{"formula": "WMoC", "sg": "P21/c", "case": "(001) surface, 12.1 Å film", "xc": "PBEsol", "mean distance to the nearest neighbour [Å]": 2.073, "distance between the film's outermost nuclei [Å]": 10.68, "shortest distance between two atoms [Å]": 2.021}
{"formula": "TiHfCN", "sg": "No. 160", "case": "Ta substituting for Hf, 1 of 7 replaced", "xc": "r²SCAN", "lattice constant a [Å]": 3.136, "lattice constant c [Å]": 15.33, "mean distance from the doped site to its 6 nearest neighbours [Å]": 2.219, "change in volume per atom [%]": -0.718}
{"formula": "CoCuAl3", "sg": "No. 156", "xc": "LDA", "density of states within about 0.2 eV of the Fermi level [states/eV per atom]": 0.276, "shear modulus (Hill average) [GPa]": 92.81, "Young's modulus (Hill average) [GPa]": 228.1, "elastic constant C11 [GPa]": 258.6, "elastic constant C12 [GPa]": 88.06, "elastic constant C13 [GPa]": 66.43}
{"formula": "FePdNi (010)", "sg": "No. 44", "case": "3.5 Å thick layer", "xc": "BLYP", "calculated band gap [eV]": 0.00}
{"formula": "Ta2CSe", "sg": "No. 44", "xc": "r²SCAN", "density of states within about 0.2 eV of the Fermi level [states/eV per atom]": 0.158, "mean Fermi velocity [10⁵ m/s]": 3.793}
{"formula": "2H-WSe2", "sg": "P63/mmc", "case": "neutral W vacancy, 24-atom cell", "xc": "PBE+D3(BJ)", "mean outward shift of the defect site's first shell of neighbours [Å]": -0.037, "largest shift of a host atom [Å]": 0.051}
{"formula": "YScAl4N6", "sg": "Cm", "case": "Ge substituting for N (site 2 of 4), 1 in 18", "xc": "PBEsol", "substitution energy [eV]": 6.54}
{"formula": "BaLaAuSi3", "sg": "No. 38", "xc": "r²SCAN", "lattice constant a [Å]": 4.283, "lattice constant b [Å]": 9.318, "lattice constant c [Å]": 14.65}
{"formula": "zirconium(IV) oxide (ZrO2)", "sg": "No. 68", "case": "Bi substituting for Zr, (110)-oriented, in-plane biaxial strain of +2%, 1 of 8 sites doped", "xc": "HSE06", "calculated widest gap near the Fermi level [eV]": 3.505, "calculated gap between filled and empty levels [eV]": 1.069, "net spin moment of the cell [μB]": 1, "largest spin moment on one atom [μB]": 0.204, "experimental value": "undoped ZrO2 (phase not stated): band gap = 5.7 eV (approximate)"}
{"formula": "CoNiB", "sg": "No. 69", "case": "neutral B-site vacancy, biaxially strained by -2.4% in the (100) plane (tetragonal {001}), cell of 24 atoms", "xc": "PBEsol", "density of states within about 0.4 eV of the Fermi level [states/eV per atom]": 0.962, "spin polarisation near the Fermi level [%]": -30.06, "largest spin moment on one atom [μB]": 0.995}
{"formula": "FeNiAs4", "sg": "No. 166", "xc": "LDA", "density of states within about 0.2 eV of the Fermi level [states/eV per atom]": 0.600}
{"formula": "ZrBeSi (11-20)", "sg": "No. 194", "case": "7.4 Å thick layer", "xc": "PBEsol", "surface energy [J/m²]": 2.54}